compound & space group & functional & volume per atom [Å³/atom] \\
\hline
HfTiN & Pm & PET-OMat-S (machine-learned potential) & 14.0 \\
Cd$_{3}$HgSTe$_{3}$ & R3m & MACE-MPA-0 (machine-learned potential) & 33.9 \\